1. RbSiH3 [P21/m]: r2SCAN+rVV10 theoretical density 2.20 g cm⁻³, energy relative to the most stable decomposition products 50 meV/atom, cohesion energy 2.73 eV/atom
2. NaSnP [R3m]: r2SCAN+rVV10 theoretical density 3.73 g cm⁻³, cohesion energy 3.08 eV/atom
3. BaCu<sub>2</sub>O<sub>2</sub> [I4<sub>1</sub>/amd]: r2SCAN average electron effective mass 0.38 m₀
4. LiLa<sub>4</sub>AgO<sub>8</sub> [Cmmm]: DD-r2SCANH with spin-orbit coupling computed band-gap energy 2.75 eV
5. Mg<sub>2</sub>AsI [R-3m]: r2SCAN hole density-of-states effective mass 3.113 m₀, energy separation between the highest and second-highest valence bands at the VBM k-point 0.00 eV
6. CaZnBeN<sub>2</sub> [P3m1]: r2SCAN E<sub>f</sub> -0.72 eV/atom
7. layered perovskite K<sub>2</sub>MgF<sub>4</sub>: r2SCAN+rVV10 wavenumber of the lowest optical phonon at the Γ point 120 cm^-1, highest optical phonon frequency for q → 0 including the nonanalytic term 569 cm^-1
8. Cl<sub>2</sub>O [I4<sub>1</sub>/amd]: r2SCAN+rVV10 volume 21.0 Å^3/atom
9. ScCoSi3 [Cmmm]: PBE computed band-gap energy 0.00 eV
10. LiZnPO4 [Pnma]: r2SCAN theoretical density 3.95 g cm⁻³, energy relative to the most stable decomposition products 23 meV/atom, cohesion energy 4.85 eV/atom
11. InNbO3 [R-3]: vdW-DF-cx E<sub>f</sub> -2.17 eV/atom
12. NaLiCdO<sub>2</sub> [I2<sub>1</sub>2<sub>1</sub>2<sub>1</sub>]: r2SCAN average electron effective mass 0.39 m₀
13. KCd<sub>4</sub>P<sub>3</sub> [R-3m]: DD-RSH-CAM with spin-orbit coupling computed band-gap energy 0.62 eV
14. CsAuSe [Cmcm]: HSE06 computed minimum direct band gap 2.88 eV
15. BaPdIn<sub>2</sub> [Cmcm]: r2SCAN, from the optical spectrum intraband plasma energy ħω_p 3.88 eV
16. BrF5 [Cmc21]: HSE06 computed minimum direct band gap 5.40 eV